First-principles data

With HISS, we obtain for an Y1 Zn6 Zr5(001) slab in Immm (14.1 Å film) a workfunction of 4.21 eV.

With DFT (PBEsol), we obtain for Au4 Ca1 P2 in P4₂/mnm an electronic DOS in a window of about ±0.4 eV centered on the Fermi energy of 0.211 states/eV per atom.

Calculations on Na2 O4 W1 in I4₁/amd with HSE03 yield a calculated maximum gap around the Fermi energy of 6.312 eV and a calculated E_LUMO − E_HOMO of 6.312 eV.

Calculations on neutral tellurium on the tungsten site (site 2 of 2) in Cr1 Se4 Te2 W2 in P3m1 (36-atom cell) with rVV10 (remark: doubtful: the cell isn't fully relaxed) yield a total magnetic moment per cell of 0.500 Bohr magnetons and a largest single-site spin moment (m_max) of 1.261 Bohr magnetons.